First-principles data

According to DD-r2SCAN, Ti on Hf's site next to interstitial N in monoclinic HfO2 in P21/c (net spin 0 μB at charge -1 and 1 μB at charge -2, in a metastable form at charge -2) (remark: one charge is never the lowest (negative U); the host also self-traps holes; such values missed their lab check) has a vertical emission energy for radiative capture of a hole by the defect in charge state -2 of 3.39 eV and a vertical photoionisation energy for hole release from charge state -1 of 5.60 eV. According to DD-r2SCAN, an Al_C center in 4H-SiC in P63mc, No. 186 (C k-site, spin moment 1 μB at q = +2, 2 μB at q = +1, not the ground-state structure at q = +1 but a metastable one) (remark: the same atoms are lower as another defect; the spin is unsure; such values missed their lab check) has a vertical emission energy for recombination of a conduction band electron with the defect in charge state +2 of 1.30 eV, a vertical defect-to-conduction-band transition energy, initial charge +1 of 3.03 eV, a vertical emission energy for radiative capture of a hole by the defect in charge state +1 of 0.47 eV and a vertical photoionisation energy for hole release from charge state +2 of 2.20 eV.